DFT results

Compound	Case	Theory	Remark	Base-10 logarithm of the per-site net rate in s⁻¹ at 150 °C, assuming no competing reactions	Base-10 logarithm of the per-site net rate in s⁻¹ at 250 °C, assuming no competing reactions	Base-10 logarithm of the per-site net rate in s⁻¹ at 350 °C, assuming no competing reactions	Base-10 logarithm of the per-site net rate in s⁻¹ at 450 °C, assuming no competing reactions
amorphous SiO₂ surface with an OH density of 4.1 nm⁻²	reaction OH* + PhPO3H2 → C6H6O3P* + H2O (PhPO3H2 = phenylphosphonic acid), 1.45 nm² periodic slab, gas held at 10 Pa	transition-state theory on optB88-vdW//r²SCAN+rVV10	r2SCAN+rVV10 missed its lab check on sticking probabilities; one patch of a glass that a learned potential made; the slab has a lower form	2.4	4.0	4.1	3.4